{"formula": "tetragonal CuAgHf", "sg": "I4mm, #107", "xc": "DFT (PBEsol)", "cell volume per atom [Å³/atom]": 16.3}
{"formula": "tetragonal W3Nb2Zr", "sg": "P4/mmm, #123", "case": "on the lattice of MoNb2W3", "xc": "HISS", "calculated bandgap [eV]": 0.00}
{"formula": "orthorhombic GaCuW2", "sg": "Pmmm, #47", "xc": "DFT-LDA", "remark": "doubtful", "average electron speed at the Fermi level [10⁵ m/s]": 5.292}
{"formula": "orthorhombic TaNb3AsBi3", "sg": "Pmm2, #25", "case": "+2.4% uniaxial strain along [010]", "xc": "DFT (PBEsol)", "min. optical phonon freq. at Γ (imag. as negative) [cm-1]": 42.44}
{"formula": "tetragonal ordered HgTe0.5Se0.5", "sg": "P-4m2, #115", "xc": "PBEsol+D3(BJ)", "cell volume per atom [Å³/atom]": 30.7}
{"formula": "hexagonal AlB2", "sg": "P6/mmm, #191", "xc": "r2SCAN meta-GGA", "phonon contribution to the basal-plane electrical resistivity at 300 K [μΩ·cm]": 4.214, "c-axis ρe-ph at 300 K [μΩ·cm]": 3.533, "λe-ph": 0.476, "electronic MFP λe (T = 300 K) [nm]": 27.21}
{"formula": "PdSe2Br6", "sg": "P-1", "case": "at 4 GPa", "xc": "M06-2X", "calculated Eg^dir [eV]": 4.602}
{"formula": "monoclinic InHg2AgSeS3", "sg": "Cm, #8", "xc": "DFT (PBEsol)", "incompressibility [GPa]": 58}